Simulation summary

cubic OsAl in Pm-3m, No. 221, dissolved La, rich limits set by the pure elements or spontaneous vacancies, ignoring other compounds / RPBE on r²SCAN geometries (remark: the same calculation in r2SCAN missed its lab check; this route is in doubt) / equilibrium activation energy of diffusion by Os vacancies, from its most stable site (Os-rich): 3.64 eV / equilibrium activation energy of diffusion by Al vacancies, from its most stable site (Os-rich): 5.49 eV / equilibrium activation energy of diffusion by Os vacancies, from its most stable site (Al-rich): 2.91 eV / equilibrium activation energy of diffusion by Al vacancies, from its most stable site (Al-rich): 7.67 eV